Simulation summary

P substituting for Si near the interface between Si4O5N2 and Si(001), interface 2, depth 1.6 Å into a-Si4O5N2, CN(N) = 1, CN(O) = 3
functional: hybrid DFT (HSE06)
remark: one site in one model; one charge is only metastable; includes a wider rearrangement of the stack; this method missed its lab check
energy level above the valence band of silicon for a vertical change of charge state from -1 to 0: 1.08 eV
lattice relaxation energy following the vertical -1 → 0 transition: 0.30 eV
total mass-weighted displacement, 0/-1: 2.4 amu^½ Å

Hf on Si's site near the interface of HfO2 on Si(001), 2.7 Å into the Si from interface 2, the lower (001) face of Si against HfO2, at a site bonded to 4 Si
functional: hybrid DFT (HSE06)
remark: one site in one model; one charge is only metastable; includes a wider rearrangement of the stack; not converged with the cell's size; its depth differs with its charge; includes rebonding
energy level above the valence band of silicon for a vertical change of charge state from +2 to +1: 0.45 eV
lattice relaxation energy following the vertical +2 → +1 transition: 0.66 eV
total mass-weighted displacement, +2/+1: 24.1 amu^½ Å

interstitial Si near the interface of HfO2/SiO2 on Si(001), 1.3 Å into the amorphous HfO2 from interface 2, the first interface of SiO2 with HfO2, bonded to 1 Hf + 3 O at charge +2, bonded to 3 O + 1 Si at charge 0
functional: hybrid DFT (HSE06)
remark: one site in one model; includes a wider rearrangement of the stack; its depth differs with its charge; this method missed its lab check; includes rebonding
energy level above the valence band of silicon for a vertical change of charge state from +2 to +1: 1.89 eV
lattice relaxation energy following the vertical +2 → +1 transition: 0.89 eV
total mass-weighted displacement, +2/+1: 3.7 amu^½ Å

missing Si atom near the interface of SiO2 with Si(001) (model 3), 7.6 Å into Si from interface 1, 4-fold Si-coordinated site
functional: hybrid DFT (HSE06)
remark: one site in one model; this method missed its lab check; includes rebonding
energy level above the valence band of silicon for a vertical change of charge state from -1 to -2: 1.33 eV
lattice relaxation energy following the vertical -1 → -2 transition: 0.38 eV
energy level above the valence band of silicon for a vertical change of charge state from -2 to -1: 0.80 eV
lattice relaxation energy following the vertical -2 → -1 transition: 0.15 eV
total mass-weighted displacement, -1/-2: 8.6 amu^½ Å